DFT results

MgS3Ti [P4mm]; rev-vdW-DF2; calculated minimum direct energy gap: 1.222 eV
Mg4GeSiO8 [I-4]; MACE-MPA-0 (machine-learned potential) (remark: without LO-TO splitting); highest Γ-point phonon frequency: 846 cm^-1
Mg3P4Sb2 [P-43m], +1.2% biaxial strain in the (001) plane; MACE-MPA-0 (machine-learned potential); strain energy: 1.288 meV per atom; average in-plane stress (tensile positive): 0.679 GPa
O5SnW [Pm]; PBEsol (remark: doubtful); directional harmonic mean hole mass ⟨1/m_h*⟩⁻¹: 2.131 m₀
NbO6Pb2Zr [Pmm2]; revPBE (remark: doubtful: it includes the strain energy of another functional's geometry); E_f: -2.06 eV atom⁻¹
AgIn4 [I4/mmm]; PET-OMat-S (machine-learned potential) (remark: doubtful: it relaxed to a cell whose proportions differ from the given one's by over 8%); average volume per atom: 25.1 Å³ per atom
CaH4O4Zn, isolated sheet, -1% biaxial strain in its plane; rev-vdW-DF2; calculated band gap: 3.40 eV
Mn2NbO7Sb [Ima2]; r2SCAN; magnetic moment: 0.00 μ_B/atom
PbSe3Ti [Amm2]; MS2; calculated band gap: 0.64 eV
As4BaCaPd4 [I4/mmm]; PET-OMAD-S (machine-learned potential); E_f: -0.72 eV atom⁻¹
Ag2NbO6Ta [R3], at 6 GPa; PBE0; calculated band gap: 3.53 eV
C5Si4Sn [I-4m2], -0.75% biaxial strain in the (100) plane; GFN1-xTB (tight binding); average volume per atom: 11.5 Å³ per atom
Al2N3Sc [P3m1]; GW (G₀W₀@LDA); calculated band gap: 4.10 eV
HfO6Sr2Ti [P4/mmm]; MACE-MPA-0 (machine-learned potential); average volume per atom: 13.2 Å³ per atom
PtS2 (platinum disulfide), isolated sheet; AM05; electron affinity: 4.45 eV
HgS2Zn [P-4m2], +1.5% uniaxial strain along [100]; PBE; calculated minimum direct energy gap: 0.571 eV